Computed values

With the study of a defect (r2SCAN, against HSE06's band edges), we obtain for a chlorine interstitial defect in rhombohedral magnesium tungsten oxide Mg3WO6 (space group R3) a defect's formation energy in mid-gap, under the growth that favours it of 5.95 eV and a mid-gap cost of interstitial Cl from its element of 4.75 eV.
With the study of a defect (r2SCAN, against HSE06's band edges), we obtain for a nickel-for-copper substitution in chalcopyrite CuBS2 a defect's formation energy in mid-gap, under the growth that favours it of 0.38 eV.
Calculations on a lead-for-bismuth substitution in tetragonal La3Bi5O8I4Cl4 (space group P4mm) with the study of a defect (r2SCAN+rVV10, against HSE06's band edges, with one trapped carrier's self-interaction removed) yield a defect's formation energy in mid-gap, under the growth that favours it of 0.28 eV.
With the study of a defect (r2SCAN, against HSE06's band edges), we obtain for a nitrogen-for-oxygen substitution in monoclinic Tl2MgSiO4 (space group Pc) a defect's formation energy in mid-gap, under the growth that favours it of 3.51 eV.
With the study of a defect (r2SCAN+rVV10, against HSE06's band edges, with one trapped carrier's self-interaction removed), we obtain for K on Ba's site in Na3LiBa4Te4F4 (space group P-42m) a defect's formation energy in mid-gap, under the growth that favours it of -0.18 eV.
With the study of a defect (r2SCAN+rVV10, against HSE06's band edges), we obtain for N on O's site in Zr2SnO5 (space group C2/c) a defect's formation energy in mid-gap, under the growth that favours it of 1.60 eV.
Calculations on a nitrogen-for-selenium substitution in triclinic BeInAl2AsSe4 (space group P1) with the study of a defect (r2SCAN, against HSE06's band edges, with one trapped carrier's self-interaction removed) yield a defect's formation energy in mid-gap, under the growth that favours it of 2.02 eV.
Calculations on Li on Be's site in CdBeS2 (space group I-42d) with the study of a defect (r2SCAN+rVV10, against HSE06's band edges, with one trapped carrier's self-interaction removed) yield a defect's formation energy in mid-gap, under the growth that favours it of 0.10 eV.
With the study of a defect (r2SCAN, against HSE06's band edges), we obtain for a zinc-for-gallium substitution in orthorhombic ordered ScGa0.5Al0.5Te3 (space group Pmn21) a defect's formation energy in mid-gap, under the growth that favours it of -0.04 eV.
Calculations on a fluorine-for-oxygen substitution in orthorhombic N2O3 (space group P212121) with the study of a defect (r2SCAN+rVV10, against HSE06's band edges) yield a defect's formation energy in mid-gap, under the growth that favours it of 0.70 eV.
With the study of a defect (r2SCAN, against HSE06's band edges), we obtain for a copper interstitial defect in monoclinic Lu2Ge2O7 (space group C2/m) a defect's formation energy in mid-gap, under the growth that favours it of 1.34 eV and a mid-gap cost of interstitial Cu from its element of 1.34 eV.
With the study of a defect (r2SCAN, against HSE06's band edges), we obtain for an argon interstitial defect in rhombohedral BiAlO3 a defect's formation energy in mid-gap, under the growth that favours it of 8.51 eV and an interstitial's formation energy in mid-gap, from its element of 8.51 eV.
Calculations on a copper interstitial defect in cubic beryllium nitride Be3N2 (space group Ia-3) with the study of a defect (r2SCAN, against HSE06's band edges) yield a defect's formation energy in mid-gap, under the growth that favours it of 4.80 eV and a mid-gap cost of interstitial Cu from its element of 4.80 eV.
Calculations on a hydrogen interstitial defect in monoclinic Sr3LaAlNb4SiO14 (space group P21) with the study of a defect (r2SCAN, against HSE06's band edges) yield a defect's formation energy in mid-gap, under the growth that favours it of 0.27 eV.
With the study of a defect (r2SCAN+rVV10, against HSE06's band edges, with one trapped carrier's self-interaction removed), we obtain for Zn on Al's site in Al2Te2Se (space group C2221) a defect's formation energy in mid-gap, under the growth that favours it of 0.13 eV.
Calculations on interstitial H in ilmenite-type TiSnO3 (space group R-3) with the study of a defect (r2SCAN+rVV10, against HSE06's band edges) yield a defect's formation energy in mid-gap, under the growth that favours it of 1.25 eV.
Calculations on a sodium interstitial defect in tetragonal ordered HfGe0.5Si0.5O4 (space group I-4) with the study of a defect (r2SCAN, against HSE06's band edges) yield a defect's formation energy in mid-gap, under the growth that favours it of 4.00 eV and a mid-gap cost of interstitial Na from its element of 2.22 eV.
Calculations on a hydrogen interstitial defect in orthorhombic barium telluride BaTe (space group Cmcm) with the study of a defect (r2SCAN, against HSE06's band edges) yield a defect's formation energy in mid-gap, under the growth that favours it of 1.81 eV.
Calculations on an arsenic-for-selenium substitution in zinc-blende BeSe (space group F-43m) with the study of a defect (r2SCAN+rVV10, against HSE06's band edges, with one trapped carrier's self-interaction removed) yield a defect's formation energy in mid-gap, under the growth that favours it of 0.48 eV.
Calculations on a nitrogen-for-oxygen substitution in tetragonal Ba2Sr2ZnSc2HfO8Te2 (space group I-4m2) with the study of a defect (r2SCAN, against HSE06's band edges, with one trapped carrier's self-interaction removed) yield a defect's formation energy in mid-gap, under the growth that favours it of 1.48 eV.
Calculations on a silicon-for-gallium substitution in orthorhombic GaP2O2N3 (space group Pbam) with the study of a defect (r2SCAN, against HSE06's band edges) yield a defect's formation energy in mid-gap, under the growth that favours it of 1.51 eV.
With the study of a defect (r2SCAN, against HSE06's band edges), we obtain for N on O's site in CaGe2O5 (space group Pbam) a defect's formation energy in mid-gap, under the growth that favours it of 2.40 eV.
Calculations on a zinc-for-gallium substitution in triclinic gallium sulfide GaS2 (space group P-1) with the study of a defect (r2SCAN+rVV10, against HSE06's band edges, with one trapped carrier's self-interaction removed) yield a defect's formation energy in mid-gap, under the growth that favours it of 0.07 eV.
Calculations on Cr on Y's site in YBiO4 (space group P2/c) with the study of a defect (r2SCAN, against HSE06's band edges) yield a defect's formation energy in mid-gap, under the growth that favours it of 2.43 eV.
Calculations on Li on Mg's site in Mg4As2Te (space group Fd-3m) with the study of a defect (r2SCAN+rVV10, against HSE06's band edges, with one trapped carrier's self-interaction removed) yield a defect's formation energy in mid-gap, under the growth that favours it of 0.53 eV.
With the study of a defect (r2SCAN, against HSE06's band edges), we obtain for a hydrogen interstitial defect in orthorhombic cadmium beryllium telluride CdBe4Te5 (space group Pmn21) a defect's formation energy in mid-gap, under the growth that favours it of 1.44 eV.
Calculations on interstitial H in NaGaSiO4 (space group R3) with the study of a defect (r2SCAN, against HSE06's band edges) yield a defect's formation energy in mid-gap, under the growth that favours it of 0.68 eV.
Calculations on a phosphorus-for-sulfur substitution in monoclinic cadmium gallium sulfide Cd2Ga2S5 (space group C2) with the study of a defect (r2SCAN, against HSE06's band edges) yield a defect's formation energy in mid-gap, under the growth that favours it of 1.37 eV.
Calculations on a phosphorus-for-sulfur substitution in hexagonal neodymium beryllium aluminum sulfide Nd3BeAlS7 (space group P63) with the study of a defect (r2SCAN, against HSE06's band edges) yield a defect's formation energy in mid-gap, under the growth that favours it of 0.81 eV.
Calculations on a magnesium-for-gallium substitution in monoclinic Zn3Ga4Ge3N10 (space group P21) with the study of a defect (r2SCAN, against HSE06's band edges, with one trapped carrier's self-interaction removed) yield a defect's formation energy in mid-gap, under the growth that favours it of 1.14 eV.
Calculations on P on S's site in Ge4SeS3 (space group P-1) with the study of a defect (r2SCAN+rVV10, against HSE06's band edges) yield a defect's formation energy in mid-gap, under the growth that favours it of 0.35 eV.
Calculations on an antimony-for-tellurium substitution in hexagonal aluminum telluride Al2Te3 (space group P61) with the study of a defect (r2SCAN+rVV10, against HSE06's band edges) yield a defect's formation energy in mid-gap, under the growth that favours it of 0.85 eV.